Simulation summary

When the etch step (*Ge)GeF3 + HCl(g) → *GeH + GeClF3(g) (HCl breaking the last Ge-Ge back bond; once the site has reacted with 2 HF) on Ge(100)-(2×1), with one H on each dimer atom (1.28 nm² cell) is calculated with r²SCAN+rVV10 (remark: may include the relief of strain in an etched pit; other bonds change too), the Ge–H distance of the newly created bond at the product geometry is 1.80 Å.